Mg<sub>2</sub>SnO<sub>4</sub> (space group Pbam) by hybrid DFT (HSE06) → calculated least direct gap 4.75 eV
NaCoPdO<sub>4</sub> (space group Imma) by hybrid DFT (HSE06) → calculated least direct gap 2.55 eV